tetragonal HfTiIr4Zn2 (I-4m2, #119); GGA-PBEsol; ΔHf -0.60 eV/atom
tetragonal LuPd4 (I4/m, #87); HSE; ΔHf -0.84 eV/atom
monoclinic TaPt3Se8 (C2/m, #12); LDA (remark: doubtful: it includes the strain energy of another functional's geometry); ΔHf -0.42 eV/atom
rhombohedral SiGeSb2Se6 (R-3, #148), ordered, space group R-3, 100% unlike pairs; r2SCAN+rVV10 (remark: doubtful: it includes the strain energy of another functional's geometry); ΔHf -0.33 eV/atom
hexagonal Zn4ScAlO7 (P6_3/mmc, #194); MACE-MPA-0 (machine-learned potential); ΔHf -2.27 eV/atom
AgIn (P4mm), started as P4mm; PET-OMAD-S (machine-learned potential); ΔHf 0.01 eV/atom
Co4PtNi (P-6m2); r2SCAN+rVV10 (remark: doubtful: it includes the strain energy of another functional's geometry); ΔHf 0.00 eV/atom
tetragonal Rh5AgP (P4/mmm, #123); PET-OMat-S (machine-learned potential); ΔHf -0.09 eV/atom